Computed values

compound	case	method	remark	energy of segregation from the silicon interior to the interface [eV]	dopant-induced potential step at the SiO$_2$/Si interface (positive when SiO$_2$ bands rise relative to Si) [eV]
interfacial C_Si in the graded model of SiO$_2$ on Si(110)	1.59×10¹⁴/cm²	r2SCAN	an idealized interface; this method failed its lab check	-0.46	0.00